DFT results

We ran optB88-vdW on rev-vdW-DF2 geometries on an ordered monolayer of the phosphonic acid C11H25O4P (R-PO(OH)2 → RPO3H* + ½ H2, R = 11-hydroxyundecyl) on (111) face of bare nickel (3.21 molecules/nm², 1 per cell) (remark: not checked against measurements; uncertain by about 0.2 μB) and found that its change in the ferromagnetic slab's spin moment on coating is 0.1 μB per molecule.